DFT results

Formula & Case & Theory & Remark & Result \\
\hline
rutile-type TiO2 with 1 Ga on the Ti sublattice and 1 Cl on the O sublattice per 16-formula-unit cell & lowest arrangement found, stress-free, space group Cm & HSE06 on r2SCAN+rVV10 geometries & not checked against measurements; the rutile cell can't hold a distortion that may lower it & theoretical band gap 3.52 eV \\
two-layer CdI2 in parallel orientation (bottom layer AbC, top layer BcA) & sites lettered from the bottom, anions in capitals & LDA & not checked against measurements & theoretical band gap 2.04 eV \\
polar orthorhombic (Pca21) Hf0.5Zr0.5O2 with Mg on 6.25% of the cation sites and compensating vacancies on 3.12% of the O sites & (111) film at 0% biaxial strain, one quasi-random Hf15Zr15Mg2O62 cell & HSE06 on r2SCAN+rVV10 geometries & not checked against measurements & theoretical band gap (counting any defect levels) 5.38 eV \\
antipolar orthorhombic Pbca Hf0.5Zr0.5O2 with cation fractions of 6.25% lanthanum and 6.25% tantalum & clamped to the polar phase's (001) plane at -2% biaxial strain, in its own lowest orientation, one quasi-random Hf14Zr14La2Ta2O64 cell & HSE06 on r2SCAN+rVV10 geometries & not checked against measurements & theoretical band gap (counting any defect levels) 5.13 eV \\
layered hexagonal (held flat) AlN with Mg on 37.5% of the cation sites and Mo on 12.5% of the cation sites & stress-free, one quasi-random Al24Mg18Mo6N48 cell & HSE06 on r2SCAN+rVV10 geometries & this method missed its lab check; a structure wasn't relaxed in its final electronic state; a structure has almost no gap, so the k-mesh may be too coarse & theoretical band gap (counting any defect levels) 0.56 eV \\
polar orthorhombic (Pca21) ZrO2 with Sr on 3.12% of the cation sites and Nb on 6.25% of the cation sites & stress-free, one quasi-random Zr29Nb2SrO64 cell, uniform polarization reversal through the tetragonal structure & HSE06 on r2SCAN+rVV10 geometries & - & theoretical band gap (at the transition state) 4.82 eV \\
barium-doped ZrO2 in the polar Pca2_1 phase, Ba on 6.25% of cation sites with compensating V_O on 3.12% of O sites & clamped to the polar phase's (001) plane at +2% biaxial strain, in its own lowest orientation, one quasi-random Zr30Ba2O62 cell & HSE06 on r2SCAN+rVV10 geometries & not checked against measurements & theoretical band gap (counting any defect levels) 5.22 eV \\
lanthanum-doped Hf0.25Zr0.75O2 in the polar Pca2_1 phase, La on 12.5% of cation sites with compensating V_O on 3.12% of O sites & stress-free, one quasi-random Zr21Hf7La4O62 cell, uniform polarization reversal with oxygen crossing the cation planes, through Pbcm & HSE06 on r2SCAN+rVV10 geometries & the polar phase is strongly distorted; includes an atom's hop to another site & theoretical band gap (at the transition state) 4.63 eV \\
perovskite BaZrO3 supercell of 8 formula units with 1 Zr replaced by Ba and 1 O removed & lowest arrangement found, stress-free, space group P1 & HSE06 on r2SCAN+rVV10 geometries & not checked against measurements & theoretical band gap 4.53 eV \\
polar orthorhombic (Pca21) ZrO2 with La on 9.38% of the cation sites and V on 9.38% of the cation sites & stress-free, one quasi-random Zr26La3V3O64 cell, uniform polarization reversal with oxygen crossing the cation planes, through Pbcm & HSE06 on r2SCAN+rVV10 geometries & the polar phase is strongly distorted & theoretical band gap (at the transition state) 3.25 eV \\
aluminum-doped Hf0.5Zr0.5O2 in the polar Pca2_1 phase, Al on 12.5% of cation sites with compensating V_O on 3.12% of O sites & clamped to the polar phase's (001) plane at -2% biaxial strain, in its own lowest orientation, one quasi-random Hf14Zr14Al4O62 cell & HSE06 on r2SCAN+rVV10 geometries & not checked against measurements & theoretical band gap (counting any defect levels) 4.91 eV \\
tetragonal P42/nmc HfO2 with Ba and Nb substituting 6.25% and 12.5% of the cations, respectively & stress-free, one quasi-random Hf26Nb4Ba2O64 cell & HSE06 on r2SCAN+rVV10 geometries & not checked against measurements; the tetragonal cell is distorted, and is tetragonal only on average & theoretical band gap (counting any defect levels) 4.39 eV \\
rock-salt Al0.75Sc0.25N co-doped with 8.33 at.% Mg and 8.33 at.% Hf (cation basis) & stress-free, one quasi-random Al28Sc12Hf4Mg4N48 cell & HSE06 on r2SCAN+rVV10 geometries & this method missed its lab check & theoretical band gap (counting any defect levels) 2.36 eV \\
layered hexagonal Zn0.67Mg0.33O doped with 8.33 cat% Ca, held flat & stress-free, one quasi-random Zn28Mg16Ca4O48 cell & HSE06 on r2SCAN+rVV10 geometries & this method missed its lab check & theoretical band gap (counting any defect levels) 3.25 eV \\
zinc blende GaN with Sr on 4.17% of the cation sites and Ge on 4.17% of the cation sites & stress-free, one quasi-random Ga44Sr2Ge2N48 cell & HSE06 on r2SCAN+rVV10 geometries & this method missed its lab check & theoretical band gap (counting any defect levels) 2.20 eV \\
polar orthorhombic (Pca21) HfO2 with Si on 6.25% of the cation sites and Ti on 6.25% of the cation sites & stress-free, one quasi-random Hf28Si2Ti2O64 cell, uniform polarization reversal through the tetragonal structure & HSE06 on r2SCAN+rVV10 geometries & the polar phase is strongly distorted; the tetragonal structure is distorted & theoretical band gap (at the transition state) 4.81 eV \\